Q: What does DD-r2SCANH with spin-orbit coupling give for tetragonal CuMgCdInSe4 (space group I-4)?
A: The calculated band gap is 1.56 eV.

Task: estimate the DFT (r2SCAN) result for monoclinic InMo3N5 (space group Cm).
Answer: magnetic moment 0.00 μB/atom

Q: What does hybrid DFT (HSE06) give for monoclinic Cs3Ag2AuBi2 (space group C2/m)?
A: The calculated band gap is 1.61 eV.

Task: estimate the DFT (r2SCAN) result for Y8Si (space group C2/m).
Answer: energy above competing phases 42 meV/atom, cohesive energy 4.37 eV/atom and states at Fermi level 0.68 per eV per atom

Q: What does DFT (r2SCAN) give for NaCl-type lanthanum bismuthide?
A: The energy given off on taking up N2 is 1.46 eV per molecule and the mass that the first step takes up as N2 is 2.0 %.

Q: What does DFT (r2SCAN) give for triclinic K4Ag6BaF24 (space group P1)?
A: The magnetic moment is 0.00 μB/atom.

Task: estimate the DFT (r2SCAN) result for Si3BN5 (space group R-3).
Answer: magnetic moment 0.00 μB/atom

Task: estimate the DFT (r2SCAN) result for tetragonal MnFe3N4(111) surface (space group I-42m).
Answer: surface energy 1.47 J/m2

Task: estimate the DFT (r2SCAN) result for Ca3CSe (space group R3c).
Answer: formation energy -0.76 eV/atom

Q: What does r2SCAN+rVV10 give for Sr6Sn2NF (space group Fm-3m)?
A: The formation energy is -1.38 eV/atom.

Task: estimate the DFT (r2SCAN) result for monoclinic BaAg2MnO6 (space group C2/m).
Answer: magnetic moment 0.00 μB/atom

Task: estimate the DFT (r2SCAN) result for orthorhombic Nb8Si (space group Cmcm).
Answer: density 8.05 g/cm³, energy above competing phases 50 meV/atom, cohesive energy 6.40 eV/atom and states at Fermi level 0.85 per eV per atom